Crystal	Case	Method	Remark	Core-level Ga 2p binding-energy shift (relative to its element's mean in the defect-free film) [eV]
non-crystalline InGaZnO4 formed by cooling at 3 kelvin per picosecond	Ga atom (with a share of the trapped electrons; neighbours O at 1.89, 1.89 and 1.99 Å; nearest metal Zn at 2.50 Å; 1.43 Å from the defect) at an O vacancy holding one H (charge -1; as H on metal; the missing O was bonded to 2 Ga and 1 Zn; nearest metals Zn at 1.4 Å, Ga at 1.4 Å, Ga at 2.0 Å, Zn at 3.4 Å and Zn at 3.7 Å)	HSE06 ΔSCF on r2SCAN geometries	not checked against measurements; a learned potential made the glass; it may ionize in a larger cell; metals trap two of the electrons, and in HSE06 such forms are almost never as stable as charge +1; without the cell's charged background, about 0.2 eV higher per unit of positive charge	-0.89